First-principles data

## InGaZnO₄ (amorphous, low density, 5.24 g/cm³), O atom (bonded to 3 In; 3.19 Å from the defect) at an O vacancy holding one H (charge +1; as H on metal; the missing O was bonded to 1 In, 1 Ga and 1 Zn; nearest metals Zn at 1.9 Å, In at 2.2 Å, Zn at 2.7 Å, Ga at 2.9 Å and In at 3.2 Å)
r²SCAN results
remark: not checked against measurements; a learned potential made the glass; without the cell's charged background, about 0.2 eV higher per unit of positive charge; with the core hole its sign may differ
initial-state O 1s binding-energy shift (relative to its element's mean in the defect-free film): -0.28 eV
initial-state O 1s binding-energy shift (relative to the same atom without the defect): -0.09 eV